Computed values

Calculations on PbCd3S4 in Cm with HSE06 yield a K0 of 33 GPa.
Calculations on Ti2WNi in P4/mmm with EAM (force field) yield a K0 of 163 GPa.